Computed values

At the r²SCAN level, the tetragonal Ba2ScO4(0 0 1) surface (I4/mmm, no. 139) (19.8 Å film) shows a surface energy of 0.5 J/m2. At the LDA level, the neutral V(Ca) defect in tetragonal Ca2Ir3AuGe4 (P-4m2, no. 115) (40-atom cell, from the pure elements) (remark: doubtful: it includes the strain energy of another functional's geometry) shows an E_f of 4.3 eV. At the r²SCAN level, monoclinic ZrTi5N (Cm, no. 8) shows a mean density of states in a window of roughly ±0.4 eV centred on EF of 0.898 states/eV per atom and a formation energy referenced to the P-31m phases of Zr6N and Ti6N of 27.49 meV/atom. At the SevenNet-l3i5 (machine-learned potential) level, the tetragonal ScCoFeGe2(1 0 0) surface (I-4m2, no. 119) (7.7 Å film) shows a surface energy of 1.4 J/m2. At the HSE06 level, HgZn2S2Se (R3m) shows a calculated minimum direct band gap of 1.021 eV. According to HSE06, the orthorhombic AuGa(1 1 0) surface (Pnma, no. 62) (4.7 Å film) has a work function Φ of 4.5 eV. According to SOGGA11, the Ga(S) defect (site 2 of 3) in monoclinic pentavanadium octasulfide (C2/m, no. 12) (1 in 16) has a mean density of states in a window of roughly ±0.4 eV centred on EF of 0.903 states/eV per atom, a spin polarization near the Fermi level of 20.12 %, a net spin magnetization integrated over the cell of 12.03 μ_B and a maximum atom-resolved spin moment of 1.764 μ_B. According to PBEsol, the tetragonal NaMgSb(0 0 1) surface (P4/nmm, no. 129) (7.6 Å film) has a surface energy of 0.2 J/m2.